| Compound | Space group | System | Functional | Surface energy σ [J m⁻²] |
|---|---|---|---|---|
| orthorhombic Tb2SrSe4 | Pnma | (100)-oriented surface | r2SCAN | 0.51 |